DFT results

SrMgCu₂ [No. 166]; BEEF-vdW; density of states within about 0.2 eV of the Fermi level: 0.478 states/eV per atom; mean Fermi velocity: 7.020 10⁵ m/s; Drude plasma energy (mean over directions): 5.720 eV; Drude plasma energy (in the basal plane): 6.352 eV; Drude plasma energy (along c): 4.178 eV; resistivity times mean free path, ρλ (mean over directions): 12.30 10⁻¹⁶ Ω m²
Ti3C2N [P-3m1]; r2SCAN; density of states within about 0.2 eV of the Fermi level: 0.219 states/eV per atom; Drude plasma energy (mean over directions): 5.093 eV; Drude plasma energy (in the basal plane): 5.482 eV; Drude plasma energy (along c): 4.207 eV; resistivity times mean free path, ρλ (mean over directions): 13.11 10⁻¹⁶ Ω m²; resistivity times mean free path, ρλ (in the basal plane): 11.31 10⁻¹⁶ Ω m²
Mg₃La [No. 194]; PBEsol; density of states within about 0.2 eV of the Fermi level: 0.929 states/eV per atom
ScIrRh₆ [No. 225]; WC; density of states within about 0.2 eV of the Fermi level: 0.912 states/eV per atom
Mg₃Rh₂Cu [No. 65]; r2SCAN+rVV10; density of states within about 0.2 eV of the Fermi level: 0.212 states/eV per atom
CoNiCuAl₃ [No. 38]; PBEsol; density of states within about 0.2 eV of the Fermi level: 0.482 states/eV per atom; shear modulus (Hill average): 64.45 GPa; Young's modulus (Hill average): 168.9 GPa; Drude plasma energy (mean over directions): 5.099 eV; resistivity times mean free path, ρλ (mean over directions): 10.45 10⁻¹⁶ Ω m²; Poisson's ratio (Hill average): 0.310
La₂AlCd [No. 123]; r2SCAN+D4; density of states within about 0.2 eV of the Fermi level: 0.673 states/eV per atom; mean Fermi velocity: 3.261 10⁵ m/s
TaPd₅ [No. 12]; r2SCAN+rVV10; density of states within about 0.2 eV of the Fermi level: 0.449 states/eV per atom
TiNiAl₂ [No. 63], fixed ScNiAl₂ cell; HSE06; density of states within about 0.2 eV of the Fermi level: 0.445 states/eV per atom
Hf3ZrO [Pm-3m]; SCAN; density of states within about 0.2 eV of the Fermi level: 0.664 states/eV per atom
IrPdSi [No. 216]; r2SCAN; density of states within about 0.2 eV of the Fermi level: 0.345 states/eV per atom; mean Fermi velocity: 8.713 10⁵ m/s; shear modulus (Hill average): 83.78 GPa; Young's modulus (Hill average): 224.1 GPa; elastic constant C11: 417.3 GPa; elastic constant C12: 135.6 GPa
Sc₂Pd₂PBiO₂ [No. 99]; r2SCAN+D3(BJ)-ATM; density of states within about 0.2 eV of the Fermi level: 0.559 states/eV per atom